| crystal | symmetry | theory | remark | lattice parameter c [Å] |
|---|---|---|---|---|
| Co2LaLuSi2 | Imma, no. 74 | DFT (PBEsol) | doubtful | 14.28 |